Compound; Space group; Theory; Largest local moment [μ_B]; μ_0M [T]; Magnitude of the spin polarisation of the Fermi-level density of states [%]; Energy of the lowest non-ferromagnetic order relative to the ferromagnetic state [meV per magnetic atom]
tetragonal K3Mn4Co4As7; P4/mmm, no. 123; r2SCAN; 3.83; 0.05; 17; -277.1